Mg4IrAgGe2 (P-6m2) / HSE / N(E) within ~0.2 eV of E<sub>F</sub> 0.205 states/eV per atom
Ni<sub>2</sub>GaSb (#187) / DFT-LDA / N(E) within ~0.2 eV of E<sub>F</sub> 0.512 states/eV per atom / average Fermi velocity 6.522 10⁵ m/s